Calculated properties

Antimony incorporated on the gallium sublattice in zinc-blende GaP (F-43m) (spin magnetic moments of 0 and 1 μB in charge states 0 and -1, respectively) was studied in r2SCAN (remark: one charge would lose its carrier to a band; such barriers missed their lab check, and real ones can be far lower), where its classical capture barrier from the configuration-coordinate curves (electron capture at charge 0) equals 0.08 eV. Copper incorporated on the tin sublattice in cassiterite (SnO2) (spin magnetic moments of 3 and 2 μB in charge states 0 and -1, respectively) was studied in HSE06 (remark: the spin is unsure; such barriers missed their lab check, and real ones can be far lower), where its classical capture barrier from the configuration-coordinate curves (electron capture at charge 0) equals 0.22 eV. Within HSE06, aluminum incorporated on the carbon sublattice in 4H-SiC (h configuration on the C sublattice, M(q = 0) = 1 μ_B, M(q = -1) = 0 μ_B, with the q = -1 state metastable) (remark: the same atoms are lower as another defect; from an extrapolated curve; such barriers missed their lab check, and real ones can be far lower) is found to have a classical capture barrier from the configuration-coordinate curves (hole capture at charge -1) of 1.85 eV. Carbon incorporated on the oxygen sublattice in periclase (MgO) (spin magnetic moments of 1 and 0 μB in charge states +5 and +4, respectively) was studied in HSE06 (remark: it has rearranged away from the named sites; one charge is never the lowest (negative U); an unsure charge correction; such barriers missed their lab check, and real ones can be far lower), where its classical capture barrier from the configuration-coordinate curves (hole capture at charge +4) equals 0.42 eV and its Marcus capture barrier (hole capture at charge +4) equals 0.41 eV.